Calculated properties

an isolated pair of neutral Cu and Y atoms, lowest electronic state found, relative to the separate atoms by scalar-relativistic r2SCAN (remark: not checked against measurements) -> interaction potential at an internuclear distance of 0.25 Å 11437.7 eV, interaction potential at an internuclear distance of 0.3 Å 7390.1 eV, interaction potential at an internuclear distance of 0.35 Å 4932.5 eV, interaction potential at an internuclear distance of 0.4 Å 3442.3 eV, interaction potential at an internuclear distance of 0.45 Å 2456.3 eV, interaction potential at an internuclear distance of 0.5 Å 1791.6 eV
an isolated pair of neutral Ar and Tc atoms, lowest electronic state found, relative to the separate atoms by scalar-relativistic r2SCAN (remark: not checked against measurements; r2SCAN's free Tc atom has a configuration that isn't the lowest in CCSD(T)) -> interaction potential at an internuclear distance of 2.6 Å 0.303 eV, interaction potential at an internuclear distance of 2.8 Å 0.149 eV, interaction potential at an internuclear distance of 3 Å 0.070 eV
isolated neutral Ne–Sc diatomic system, lowest electronic state found, relative to the separate atoms by scalar-relativistic PBE0 (remark: not checked against measurements) -> interaction potential at an internuclear distance of 0.125 Å 10495.7 eV, interaction potential at an internuclear distance of 0.15 Å 7669.8 eV, interaction potential at an internuclear distance of 0.2 Å 4431.1 eV, interaction potential at an internuclear distance of 0.25 Å 2768.6 eV, interaction potential at an internuclear distance of 0.3 Å 1851.4 eV, interaction potential at an internuclear distance of 0.35 Å 1312.0 eV
isolated neutral K–Zn diatomic system, lowest electronic state found, relative to the separate atoms by scalar-relativistic MP2 (remark: not checked against measurements) -> interaction potential at an internuclear distance of 0.2 Å 10646.8 eV, interaction potential at an internuclear distance of 0.25 Å 6534.0 eV, interaction potential at an internuclear distance of 0.3 Å 4203.7 eV, interaction potential at an internuclear distance of 0.35 Å 2844.8 eV, interaction potential at an internuclear distance of 0.4 Å 2018.0 eV, interaction potential at an internuclear distance of 0.45 Å 1482.5 eV
an isolated pair of neutral Cl and Ir atoms, lowest electronic state found, relative to the separate atoms by scalar-relativistic ωB97M-V (remark: not checked against measurements) -> interaction potential at an internuclear distance of 0.7 Å 585.4 eV, interaction potential at an internuclear distance of 0.8 Å 353.2 eV, interaction potential at an internuclear distance of 0.9 Å 214.4 eV
an isolated pair of neutral Al and Ru atoms, lowest electronic state found, relative to the separate atoms by scalar-relativistic LDA (remark: not checked against measurements) -> interaction potential at an internuclear distance of 0.5 Å 1085.5 eV, interaction potential at an internuclear distance of 0.6 Å 613.0 eV, interaction potential at an internuclear distance of 0.7 Å 371.8 eV, interaction potential at an internuclear distance of 0.8 Å 233.1 eV, interaction potential at an internuclear distance of 0.9 Å 147.1 eV, interaction potential at an internuclear distance of 1 Å 91.49 eV
isolated neutral Cl–Ni diatomic system, lowest electronic state found, relative to the separate atoms by scalar-relativistic r2SCAN (remark: not checked against measurements) -> interaction potential at an internuclear distance of 1.8 Å -3.255 eV
an isolated pair of neutral H and Te atoms, lowest electronic state found, relative to the separate atoms by scalar-relativistic PBE0 (remark: not checked against measurements) -> interaction potential at an internuclear distance of 1.2 Å 0.871 eV, interaction potential at an internuclear distance of 1.3 Å -0.985 eV, interaction potential at an internuclear distance of 1.4 Å -2.074 eV
isolated neutral N–Sn diatomic system, lowest electronic state found, relative to the separate atoms by scalar-relativistic LDA (remark: not checked against measurements) -> interaction potential at an internuclear distance of 0.45 Å 985.0 eV, interaction potential at an internuclear distance of 0.5 Å 728.7 eV, interaction potential at an internuclear distance of 0.6 Å 406.1 eV, interaction potential at an internuclear distance of 0.7 Å 236.1 eV, interaction potential at an internuclear distance of 0.8 Å 142.5 eV, interaction potential at an internuclear distance of 0.9 Å 88.46 eV
isolated neutral Pd–La diatomic system, lowest electronic state found, relative to the separate atoms by scalar-relativistic LDA (remark: not checked against measurements) -> interaction potential at an internuclear distance of 0.35 Å 9380.6 eV, interaction potential at an internuclear distance of 0.4 Å 6518.5 eV, interaction potential at an internuclear distance of 0.45 Å 4692.2 eV, interaction potential at an internuclear distance of 0.5 Å 3450.8 eV, interaction potential at an internuclear distance of 0.6 Å 1916.7 eV, interaction potential at an internuclear distance of 0.7 Å 1105.8 eV
isolated neutral I–Os diatomic system, lowest electronic state found, relative to the separate atoms by scalar-relativistic Hartree-Fock (remark: not checked against measurements) -> interaction potential at an internuclear distance of 0.4 Å 8623.9 eV, interaction potential at an internuclear distance of 0.45 Å 5991.2 eV, interaction potential at an internuclear distance of 0.5 Å 4309.4 eV, interaction potential at an internuclear distance of 0.6 Å 2396.5 eV, interaction potential at an internuclear distance of 0.7 Å 1386.6 eV, interaction potential at an internuclear distance of 0.8 Å 826.9 eV
isolated neutral Ru–Pt diatomic system, lowest electronic state found, relative to the separate atoms by scalar-relativistic r2SCAN (remark: not checked against measurements) -> interaction potential at an internuclear distance of 0.4 Å 7765.7 eV, interaction potential at an internuclear distance of 0.45 Å 5390.1 eV, interaction potential at an internuclear distance of 0.5 Å 3828.4 eV, interaction potential at an internuclear distance of 0.6 Å 2083.6 eV, interaction potential at an internuclear distance of 0.7 Å 1199.6 eV, interaction potential at an internuclear distance of 0.8 Å 699.8 eV
an isolated pair of neutral Ni and Ba atoms, lowest electronic state found, relative to the separate atoms by scalar-relativistic r2SCAN (remark: not checked against measurements) -> interaction potential at an internuclear distance of 0.3 Å 9388.1 eV, interaction potential at an internuclear distance of 0.35 Å 6303.4 eV, interaction potential at an internuclear distance of 0.4 Å 4421.7 eV, interaction potential at an internuclear distance of 0.45 Å 3114.9 eV, interaction potential at an internuclear distance of 0.5 Å 2220.7 eV, interaction potential at an internuclear distance of 0.6 Å 1212.0 eV
an isolated pair of neutral H and Pt atoms, lowest electronic state found, relative to the separate atoms by scalar-relativistic PBE0 (remark: not checked against measurements; lacks spin-orbit coupling, which matters here) -> interaction potential at an internuclear distance of 1 Å 4.275 eV, interaction potential at an internuclear distance of 1.1 Å 0.602 eV, interaction potential at an internuclear distance of 1.2 Å -1.531 eV, interaction potential at an internuclear distance of 1.3 Å -2.700 eV
isolated neutral Ne–Y diatomic system, lowest electronic state found, relative to the separate atoms by scalar-relativistic ωB97M-V (remark: not checked against measurements) -> interaction potential at an internuclear distance of 3 Å 0.094 eV, interaction potential at an internuclear distance of 3.25 Å 0.047 eV
isolated neutral La–Tl diatomic system, lowest electronic state found, relative to the separate atoms by scalar-relativistic ωB97M-V (remark: not checked against measurements; lacks spin-orbit coupling, which matters here) -> interaction potential at an internuclear distance of 2 Å 7.293 eV, interaction potential at an internuclear distance of 2.2 Å 2.810 eV, interaction potential at an internuclear distance of 2.4 Å 0.726 eV, interaction potential at an internuclear distance of 2.6 Å -0.286 eV, interaction potential at an internuclear distance of 2.8 Å -0.834 eV
isolated neutral Rb–Sn diatomic system, lowest electronic state found, relative to the separate atoms by scalar-relativistic r2SCAN (remark: not checked against measurements) -> interaction potential at an internuclear distance of 2.2 Å 2.887 eV, interaction potential at an internuclear distance of 2.4 Å 0.999 eV, interaction potential at an internuclear distance of 2.6 Å -0.260 eV, interaction potential at an internuclear distance of 2.8 Å -0.984 eV
isolated neutral Zr–Au diatomic system, lowest electronic state found, relative to the separate atoms by scalar-relativistic r2SCAN (remark: not checked against measurements; r2SCAN's free Zr atom has a configuration that isn't the lowest in CCSD(T)) -> interaction potential at an internuclear distance of 1.8 Å 4.622 eV, interaction potential at an internuclear distance of 2 Å -0.156 eV, interaction potential at an internuclear distance of 2.2 Å -2.229 eV
an isolated pair of neutral Ga and Rb atoms, lowest electronic state found, relative to the separate atoms by scalar-relativistic LDA (remark: not checked against measurements) -> interaction potential at an internuclear distance of 0.25 Å 11576.9 eV, interaction potential at an internuclear distance of 0.3 Å 7467.2 eV, interaction potential at an internuclear distance of 0.35 Å 4987.3 eV, interaction potential at an internuclear distance of 0.4 Å 3485.2 eV, interaction potential at an internuclear distance of 0.45 Å 2486.6 eV, interaction potential at an internuclear distance of 0.5 Å 1816.1 eV
isolated neutral Cs–Os diatomic system, lowest electronic state found, relative to the separate atoms by scalar-relativistic r2SCAN (remark: not checked against measurements) -> interaction potential at an internuclear distance of 0.9 Å 520.0 eV, interaction potential at an internuclear distance of 1 Å 329.2 eV, interaction potential at an internuclear distance of 1.1 Å 210.1 eV
isolated neutral Mg–Cr diatomic system, lowest electronic state found, relative to the separate atoms by scalar-relativistic MP2 (remark: not checked against measurements) -> interaction potential at an internuclear distance of 1.6 Å 6.897 eV, interaction potential at an internuclear distance of 1.8 Å 3.558 eV, interaction potential at an internuclear distance of 2 Å 1.694 eV, interaction potential at an internuclear distance of 2.2 Å 0.665 eV, interaction potential at an internuclear distance of 2.4 Å 0.134 eV, interaction potential at an internuclear distance of 2.6 Å -0.111 eV
isolated neutral Ar–I diatomic system, lowest electronic state found, relative to the separate atoms by scalar-relativistic PBE0 (remark: not checked against measurements) -> interaction potential at an internuclear distance of 0.25 Å 9863.2 eV, interaction potential at an internuclear distance of 0.3 Å 6520.8 eV, interaction potential at an internuclear distance of 0.35 Å 4400.9 eV, interaction potential at an internuclear distance of 0.4 Å 3094.5 eV, interaction potential at an internuclear distance of 0.45 Å 2255.1 eV, interaction potential at an internuclear distance of 0.5 Å 1695.7 eV
an isolated pair of neutral P and Ca atoms, lowest electronic state found, relative to the separate atoms by scalar-relativistic CCSD(T) (remark: not checked against measurements) -> interaction potential at an internuclear distance of 1.6 Å 7.685 eV, interaction potential at an internuclear distance of 1.8 Å 3.288 eV, interaction potential at an internuclear distance of 2 Å 1.058 eV, interaction potential at an internuclear distance of 2.2 Å -0.158 eV
an isolated pair of neutral He and O atoms, lowest electronic state found, relative to the separate atoms by scalar-relativistic ωB97M-V (remark: not checked against measurements) -> interaction potential at an internuclear distance of 0.25 Å 275.1 eV, interaction potential at an internuclear distance of 0.3 Å 178.4 eV, interaction potential at an internuclear distance of 0.35 Å 117.9 eV, interaction potential at an internuclear distance of 0.4 Å 78.92 eV, interaction potential at an internuclear distance of 0.45 Å 53.36 eV, interaction potential at an internuclear distance of 0.5 Å 36.37 eV
isolated neutral O–F diatomic system, lowest electronic state found, relative to the separate atoms by scalar-relativistic r2SCAN (remark: not checked against measurements) -> interaction potential at an internuclear distance of 0.07 Å 9408.6 eV, interaction potential at an internuclear distance of 0.1 Å 5602.2 eV, interaction potential at an internuclear distance of 0.125 Å 3926.3 eV, interaction potential at an internuclear distance of 0.15 Å 2879.6 eV, interaction potential at an internuclear distance of 0.2 Å 1715.5 eV, interaction potential at an internuclear distance of 0.25 Å 1126.3 eV
isolated neutral Ti–Sb diatomic system, lowest electronic state found, relative to the separate atoms by scalar-relativistic MP2 (remark: not checked against measurements; less sure, as one determinant describes the pair poorly) -> interaction potential at an internuclear distance of 0.45 Å 2533.3 eV, interaction potential at an internuclear distance of 1.5 Å 21.84 eV, interaction potential at an internuclear distance of 1.8 Å 5.302 eV, interaction potential at an internuclear distance of 2 Å 1.571 eV, interaction potential at an internuclear distance of 2.2 Å -0.129 eV
isolated neutral Cd–Hg diatomic system, lowest electronic state found, relative to the separate atoms by scalar-relativistic MP2 (remark: not checked against measurements) -> interaction potential at an internuclear distance of 1.5 Å 40.86 eV, interaction potential at an internuclear distance of 1.6 Å 26.82 eV, interaction potential at an internuclear distance of 1.8 Å 11.56 eV, interaction potential at an internuclear distance of 2 Å 4.949 eV, interaction potential at an internuclear distance of 2.2 Å 2.080 eV, interaction potential at an internuclear distance of 2.4 Å 0.834 eV
isolated neutral Ge–As diatomic system, lowest electronic state found, relative to the separate atoms by scalar-relativistic CCSD(T) (remark: not checked against measurements) -> interaction potential at an internuclear distance of 1.3 Å 26.74 eV, interaction potential at an internuclear distance of 1.4 Å 16.07 eV, interaction potential at an internuclear distance of 1.5 Å 8.956 eV, interaction potential at an internuclear distance of 1.6 Å 4.242 eV, interaction potential at an internuclear distance of 1.8 Å -0.736 eV, interaction potential at an internuclear distance of 2 Å -2.455 eV
isolated neutral Ta–Ir diatomic system, lowest electronic state found, relative to the separate atoms by scalar-relativistic r2SCAN (remark: not checked against measurements) -> interaction potential at an internuclear distance of 1 Å 276.4 eV
an isolated pair of neutral Ag atoms, lowest electronic state found, relative to the separate atoms by scalar-relativistic Hartree-Fock (remark: not checked against measurements) -> interaction potential at an internuclear distance of 1.4 Å 48.04 eV, interaction potential at an internuclear distance of 1.5 Å 31.60 eV, interaction potential at an internuclear distance of 1.6 Å 20.43 eV, interaction potential at an internuclear distance of 1.8 Å 8.230 eV, interaction potential at an internuclear distance of 2 Å 2.971 eV, interaction potential at an internuclear distance of 2.2 Å 0.743 eV
isolated neutral H–Ru diatomic system, lowest electronic state found, relative to the separate atoms by scalar-relativistic LDA (remark: not checked against measurements) -> interaction potential at an internuclear distance of 0.25 Å 580.1 eV, interaction potential at an internuclear distance of 0.3 Å 399.9 eV, interaction potential at an internuclear distance of 0.35 Å 283.6 eV, interaction potential at an internuclear distance of 0.4 Å 203.6 eV, interaction potential at an internuclear distance of 0.45 Å 147.2 eV, interaction potential at an internuclear distance of 0.5 Å 107.2 eV
an isolated pair of neutral Xe and Tl atoms, lowest electronic state found, relative to the separate atoms by scalar-relativistic Hartree-Fock (remark: not checked against measurements; lacks spin-orbit coupling, which matters here) -> interaction potential at an internuclear distance of 3.25 Å 0.318 eV, interaction potential at an internuclear distance of 3.5 Å 0.155 eV